First-principles data

When ZrO2 (tetragonal, P42/nmc) is measured, the mean surface energy is 0.9 J/m² (nanostructure, surface enthalpy, nanocrystalline samples, area from XRD crystallite size, oxide melt solution calorimetry). According to DFT-PBE, tetragonal ZrO2(100) surface in P4_2/nmc, tetragonal (9.1 Å film) has a γ_surf of 1.3 J m-2.
According to DFT-r2SCAN, trigonal CoNi2(0001) surface in P-3m1, trigonal (6.0 Å film) (remark: doubtful: it includes the strain energy of another functional's geometry) has a γ_surf of 1.9 J m-2.
According to revPBE+D3(BJ), the (110) surface of β-brass (CuZn) in Pm-3m (6.3 Å film) (remark: doubtful: it includes the strain energy of another functional's geometry) has a γ_surf of 2.2 J m-2.
At the DFT (LDA) level, monoclinic Cr3Se4(001) surface in C2/m, monoclinic (11.2 Å film) (remark: doubtful: it includes the strain energy of another functional's geometry) shows a γ_surf of 1.4 J m-2.
According to DFT-PBE, the (100) surface of β-tin-type InSb in I-4m2 (8.7 Å film) has a γ_surf of 0.4 J m-2.
According to PET-OMat-S (machine-learned potential), the (10-10) surface of FeCo2Si6 in P-3m1 (9.8 Å film) has a γ_surf of 1.7 J m-2.
According to DFT-r2SCAN, hexagonal TiCoSi(10-10) surface in P-62m, hexagonal (5.2 Å film) (remark: doubtful: it includes the strain energy of another functional's geometry) has a γ_surf of 3.1 J m-2.
According to DFT-r2SCAN, orthorhombic TaNb2N3(010) surface in Amm2, orthorhombic (7.4 Å film) has a γ_surf of 3.3 J m-2.